## Zn2SnSe4 (P-42m)
HSE06 results
CBM effective mass: 0.17 m₀

## monoclinic AlCaPt3Zn (P2/m, no. 10)
PBEsol results
density of states N(E) averaged over approximately E_F ± 0.2 eV: 0.361 states/eV per atom
G_VRH: 55.00 GPa
Young's modulus (Voigt–Reuss–Hill average): 145.9 GPa
Voigt-Reuss-Hill Poisson ratio ν_VRH: 0.327
longitudinal wave velocity of the polycrystalline aggregate: 4.312 km s⁻¹
transverse acoustic velocity v_T in polycrystalline form: 2.187 km s⁻¹